Calculated properties

Within GGA-PBEsol, TiZr3S8 (R-3m, No. 166) is found to have a computed electronic band gap of 0.00 eV. MgCdS2(11-20) surface (R-3m, No. 166) (7.6 Å thick film) was studied in GGA-PBE, where its computed electronic band gap equals 0.93 eV. SiGe(010) surface (Pmm2, No. 25) (hydrogen-terminated film, 21.8 Å thick) was studied in HSE06@PBE, where its computed electronic band gap equals 1.36 eV. In the lab, Si0.5Ge0.5 (alloy, amorphous) shows an optical gap of 1.45 eV (film, hydrogenated a-Si,Ge:H, about 50 at.% Ge, glow discharge, Tauc plot). Within GGA-PBEsol, the (010) surface of HfSnO4 (P21/m) (3.5 Å film) is found to have a computed electronic band gap of 2.84 eV.